ilmenite MnCoO₃ by DFT-PBE -> Hill shear modulus 52.35 GPa, E_VRH 143.4 GPa, C11 307.2 GPa, C12 122.8 GPa, C13 129.6 GPa, C33 276.3 GPa
AuCuSn2 [P-3m1], +3% biaxial strain in the (10-10) plane by revPBE+SOC -> average DOS within approximately ±0.2 eV of the Fermi level 0.334 states/eV per atom, mean Fermi velocity ⟨vF⟩ 10.55 10⁵ m/s